| formula | symmetry | theory | result |
|---|---|---|---|
| CmHCl2 | R3m, #160 | r2SCAN+rVV10 | mean net Bader charge per curium atom 1.93 e; average QTAIM charge of H -0.57 e; average QTAIM charge of Cl -0.68 e |
| SrMnSb2 | P4/nmm | r2SCAN+rVV10 | average QTAIM charge of Sr 1.40 e; average QTAIM charge of Mn 0.62 e; average QTAIM charge of Sb -1.01 e |
| Ta2Se3S | P-6m2, #187 | r2SCAN+rVV10 | average QTAIM charge of Ta 1.70 e; average QTAIM charge of Se -0.81 e; average QTAIM charge of S -0.97 e |
| Fr4ICl3 | Cmmm, #65 | r2SCAN+rVV10 | average QTAIM charge of Fr 0.85 e; average QTAIM charge of I -0.80 e; average QTAIM charge of Cl -0.87 e |
| CsPO2N2H4 | P43212, #96 | r2SCAN | average QTAIM charge of Cs 0.90 e; average QTAIM charge of P 3.74 e; average QTAIM charge of O -1.58 e; average QTAIM charge of N -1.60 e; average QTAIM charge of H 0.43 e |
| Zn2SiTe4 | I-42m, #121 | r2SCAN+rVV10 | average QTAIM charge of Zn 0.57 e; average QTAIM charge of Si 0.90 e; average QTAIM charge of Te -0.51 e |
| Rh3VS4 | P-43m | r2SCAN | average QTAIM charge of Rh 0.27 e; average QTAIM charge of V 1.36 e; average QTAIM charge of S -0.54 e |
| ScNb2 | I4/mmm, #139 | r2SCAN | average QTAIM charge of Sc 1.31 e; average QTAIM charge of Nb -0.65 e |
| K2TeI6 (potassium hexaiodotellurate) | P21/c, #14 | r2SCAN+rVV10 | average QTAIM charge of K 0.84 e; average QTAIM charge of Te 0.90 e; average QTAIM charge of I -0.43 e |
| Ac2AgO4 | I4/mmm, #139 | r2SCAN | average QTAIM charge of Ag 0.81 e; average QTAIM charge of Ac 2.24 e; average QTAIM charge of O -1.32 e |
| YMg2Pd | Cmcm, #63 | r2SCAN | average QTAIM charge of Y 1.46 e; average QTAIM charge of Mg 1.05 e; average QTAIM charge of Pd -3.39 e |
| Tl2MnGeTe4 | I-42m, #121 | r2SCAN+rVV10 | average QTAIM charge of Tl 0.48 e; average QTAIM charge of Mn 0.95 e; average QTAIM charge of Ge 0.43 e; average QTAIM charge of Te -0.59 e |
| Y2H2Br3Cl | P3m1, #156 | r2SCAN+rVV10 | average QTAIM charge of Y 2.02 e; average QTAIM charge of H -0.64 e; average QTAIM charge of Br -0.68 e; average QTAIM charge of Cl -0.74 e |
| TaNi7P2 | I4/mmm, #139 | r2SCAN | average QTAIM charge of Ta 1.36 e; average QTAIM charge of Ni -0.08 e; average QTAIM charge of P -0.40 e |
| Cs3USe4 | P2/c, #13 | r2SCAN+rVV10 | average QTAIM charge of Cs 0.78 e; average QTAIM charge of U 2.02 e; average QTAIM charge of Se -1.09 e |
| CaBr4 | P-1, #2 | r2SCAN+rVV10 | average QTAIM charge of Ca 1.57 e; average QTAIM charge of Br -0.39 e |